When P63mc 4H-SiC with 2.78% Cd occupancy of the Si sublattice (1.3×10²¹ cm⁻³) (dopants: neutral and periodic, site: hexagonal, neighbors: 4 C, lattice: undoped r2SCAN, site symmetry: 3m, SOC: off) is calculated with r2SCAN (remark: not checked against measurements; another form is close in energy, and other methods may prefer it; the valence band edge is ill-defined), the calculated band-centre energy of the second-lowest minority-spin gap-state band, referenced to the VBM is 0.58 eV, the calculated lowest energy of the second-lowest minority-spin intragap impurity band above the VB edge is 0.45 eV, the calculated top of the second-lowest minority-spin impurity band in the gap above the valence band edge is 1.02 eV, the filled fraction of the second-lowest in-gap impurity band (minority spin) is 4 %, the fraction on Cd of the second-lowest minority-spin impurity band in the band gap is 19 % and the proportion of the second-lowest in-gap impurity band localised on the neighbours of Cd (minority spin) is 39 %.

We ran TASK on r²SCAN geometries on hexagonal AlN (P63mc) with Te substituting for 6.25% of the N atoms (3.0×10²¹ cm⁻³) (periodically repeated neutral dopants, lattice constants fixed at the undoped r2SCAN values, no SOC) (remark: not checked against measurements; the structure may be peculiar to so small a cell) and found that its calculated band-centre energy of the second-lowest minority-spin gap-state band, referenced to the VBM is 0.87 eV, its calculated lowest energy of the second-lowest minority-spin intragap impurity band above the VB edge is 0.15 eV, its calculated top of the second-lowest minority-spin impurity band in the gap above the valence band edge is 1.43 eV, its filled fraction of the second-lowest in-gap impurity band (minority spin) is 100 %, its fraction on Te of the second-lowest minority-spin impurity band in the band gap is 47 % and its proportion of the second-lowest in-gap impurity band localised on the neighbours of Te (minority spin) is 11 %.